Computed values

breaking of the Ti-O bond in a cluster model of TiO2, Ti(OH)3-OTi(OH)3, on reaction with H2SO4 in the aqueous phase, extra explicit H2O: 3, etchant: 1 mol/L, preassociated, pathway: metal binds incoming ligand first by ωB97M-V/C-PCM//B3LYP-D4 (remark: this method missed its lab check; no saddle was found, so a constrained structure stands in for it; includes the metal's uptake of water; the metal may hold too few waters; forms with a further bridge, which can be much lower, were left out) -> ΔG of TS1 for Ti-O bond formation at 25 °C with respect to the separate reactants -30.3 kJ/mol